Simulation summary

Ca2Zn7Cu5Ge4 [Fmm2] | N12 (remark: doubtful: it includes the strain energy of another functional's geometry) | energy of mixing from CaCu6Ge2 and CaZn6Ge2 in the P4/mmm structure: -36.76 meV/atom